First-principles data

Calculations on the band of the Ge-Si stretch of SiH bonded to Ge and two Si (mixed with the motion of the slab's own bonds; one mode per cell) at the reacting site after the step SiH2* → SiH* + H* (bridging neighbouring atoms of two dimers in one row (Si and Ge)) on otherwise bare Si(001)-2×1 (2.4 nm² cell) with DFT (PBEsol) (remark: the product may have lower forms) yield a d_avg of the bonds involved in the stretching mode of 2.422 Å.
Calculations on the band of the N-H stretch of NH bonded to Hf and Si (one mode per cell) at the reacting site after the step N-H* + HfCl4 → N-HfCl3* + HCl on α-cristobalite SiO2(101) slab bearing 4.9 NH2 per square nanometer of surface (1.6 nm² cell) with HSE06-D3(BJ) (remark: one of several forms of this termination; the product may have lower forms) yield a d_avg of the bonds involved in the stretching mode of 1.023 Å.